We ran PBEsol on orthorhombic Mg2Au3Ag3(010) surface (space group Immm, No. 71) (9.6 Å slab) and found that its surface energy is 0.89 J/m2.